First-principles data

Ge4Se3S (P-1), interstitial C, an ordered alloy by G0W0 from r2SCAN + r2SCAN+rVV10 relaxation energies (remark: a lower state may be missing; a charge may not be stable; not converged with the cell's size; not checked against measurements) => ε(2+/+) − E_v 0.34 eV, ε(+/0) − E_v 0.37 eV, ε(0/-) − E_v 0.57 eV, ε(-/2-) − E_v 0.60 eV
substitutional H on an O site (H_O) in low-density amorphous InGaZnO4 (5.53 g/cm³), one H–Zn bond (1.72 Å) and one H–In bond (1.96 Å), first O neighbour of H at 2.44 Å, defect in the -1 charge state by r²SCAN (remark: a learned potential made the glass; this method's wavenumbers just missed their lab check) => frequency of the highest harmonic H mode 1286 cm^-1, Bader charge of H -0.47 e
aniline adsorbed on a free monolayer of WS2, associative (non-dissociative) adsorption at 0.72 nm⁻² by ωB97M-V//r2SCAN+rVV10 (remark: not checked against measurements) => electronic adsorption energy ΔE_ads, exothermic negative -0.74 eV
amorphous mixed oxide of indium, gallium and zinc in the atomic proportions 1:1:4, O atom (neighbours Ga at 1.83 Å (which has 4 O), Ga at 1.85 Å (3 O), Zn at 1.97 Å (4 O); 2.92 Å from the defect) at an O vacancy (charge +1; the missing O was bonded to 1 In, 1 Ga and 2 Zn; nearest metals Ga at 1.8 Å, Zn at 2.0 Å, In at 2.5 Å, Zn at 2.6 Å and Ga at 3.2 Å) by HSE06 on r2SCAN geometries (remark: not checked against measurements; a learned potential made the glass; this form is never the stable one in HSE06) => isotropic component of the ¹⁷O hyperfine tensor -26.6 MHz, smallest-magnitude principal value of the ¹⁷O hyperfine tensor -14.8 MHz, intermediate-magnitude principal value of the ¹⁷O hyperfine tensor -15.2 MHz, largest-magnitude principal value of the ¹⁷O hyperfine tensor -49.7 MHz
clean Ru(0001) + 4.0 O/nm², recoil ejection of O from the surface, outward normal impulse on an outermost oxygen atom bound to the surface via 3 ruthenium neighbors, 0.76 nm² simulation cell at 0 K by PBEsol on r2SCAN geometries (remark: the same calculation in r2SCAN missed its lab check on differences between elements' cohesive energies) => energy to remove a neutral O atom to infinity without relaxation 6.84 eV
HBr adsorbed on fluorinated anatase TiO2(101), with 5.2 terminal F and 5.2 bridging F per nm², associative (non-dissociative) adsorption at 0.86 nm⁻² by rev-vdW-DF2//r2SCAN+rVV10 (remark: not checked against measurements) => electronic adsorption energy ΔE_ads, exothermic negative -0.16 eV
gaseous CoO(CO)2(NO) by ωB97X-D3(BJ) (remark: spin-contaminated; a species has a lower, rearranged form) => μ_tot 3.62 D
Y dopant on the Al sublattice at the (21-30)-plane 180° domain wall in wurtzite AlN, IDB* kinked at intervals of 2½ cells, wall step carried by those kinks, -2% equibiaxial strain normal to P, charge 0, areal defect density on the wall of 1 per 81 Å² by r2SCAN on r2SCAN+rVV10 geometries (remark: not checked against measurements) => defect energy offset between the two domains, magnitude 0.000 eV